With r2SCAN, we obtain for RhPtAl2 (P4/mmm) a mean Bader atomic volume of platinum of 23.6 Å^3, a mean Bader atomic volume of rhodium of 21.5 Å^3 and a mean Bader atomic volume of aluminum of 5.1 Å^3.
With r2SCAN+rVV10, we obtain for orthorhombic NH4N5 (Pcca) an electron DOS effective mass of 4.0 mₑ, an electron effective density of states (Nc) at 300 K of 2e+20 cm^-3, an energy separation between the two lowest conduction bands of 0.00 eV, a hole eff. mass of 2.3 mₑ, a valence band DOS mass of 9.7 mₑ and an effective valence band density of states (300 K) of 7.6e+20 cm^-3.
Calculations on triclinic Re3Se4Cl (P-1) with r2SCAN+rVV10 yield a mean Bader atomic volume of rhenium of 14.1 Å^3, a mean Bader atomic volume of selenium of 26.6 Å^3 and a mean Bader atomic volume of chlorine of 29.2 Å^3.
With r2SCAN, we obtain for Ta4InSiC2 (P-6m2) a number of 5d electrons per tantalum atom in filled states of 4.0, an EF-referenced center of mass of the occupied Ta 5d partial DOS of -3.63 eV, a number of 5s electrons per indium atom in filled states of 1.1, an EF-referenced center of mass of the occupied In 5s partial DOS of -6.38 eV, a number of 5p electrons per indium atom in filled states of 2.2 and an EF-referenced center of mass of the occupied In 5p partial DOS of -3.74 eV.
With r2SCAN, we obtain for cubic Sr4Ni (Pm-3m) a bare intraband plasma frequency ħω_p of 3.01 eV, an energy of the lowest-lying plasmon of 5.35 eV, a quasi-static Q_LSPR (−ε1/ε2) at 633 nm of 0.86, a solar absorptivity of the opaque material of 37 %, a daylight transmittance of a 10 nm film of 48 % and a mean imaginary part of the interband dielectric function from 800 to 2500 nm of 27.
With r2SCAN, we obtain for CrGe (P213) an avg. spin mag. moment per Cr (own + induced) of 2.66 Bohr magnetons.
With r2SCAN, we obtain for tetragonal Y2HfInN (P4/mmm) an electronic density of states at the Fermi level N(EF) of 0.54 per eV per atom.
Calculations on monoclinic AgPtBr2F4 (C2/m) with r2SCAN yield a mean Bader atomic volume of silver of 18.4 Å^3, a mean Bader atomic volume of platinum of 13.4 Å^3, a mean Bader atomic volume of bromine of 26.9 Å^3 and a mean Bader atomic volume of fluorine of 14.3 Å^3.
Calculations on cubic Rb2GaCrF6 (Fm-3m) with HSE06 yield a computed minimum direct energy gap of 4.51 eV.
With r2SCAN, we obtain for tetragonal YCoSi (P4/nmm) a modulus of rigidity (G) of 61.3 GPa, a modulus of elasticity of 152 GPa, a Poisson coefficient of 0.24, a calculated density of 5.55 g/cm³, a K of 95.8 GPa and an A^U of 0.82.
With r2SCAN, we obtain for rhombohedral LaMgAu4Zn2 (R-3m) an imaginary part of the interband dielectric function at 3 eV of 8.7 and an imaginary part of the interband dielectric function at 5 eV of 4.8.
With r2SCAN, we obtain for cubic K2HfF6 (Fm-3m) a computed Eg of 8.07 eV.